{"formula": "Zr2AlN", "sg": "R-3m", "xc": "OFR2", "calculated bandgap [eV]": 0.00}
{"formula": "Ra2SO", "sg": "Imm2", "xc": "HSE06", "mean atomic volume [Å3/atom]": 29.8}
{"formula": "In2Ti2O7", "sg": "C2/m", "case": "biaxial ε_∥ = -1%, (001) plane", "xc": "r2SCAN", "lowest Γ-point phonon frequency excluding acoustic modes (imaginary reported as negative) [1/cm]": 101.5}
{"formula": "VRuFe4", "sg": "F-43m", "case": "fixed TaRuFe4 cell", "xc": "MACE-MPA-0 (machine-learned potential)", "lowest Γ-point phonon frequency excluding acoustic modes (imaginary reported as negative) [1/cm]": 106.5}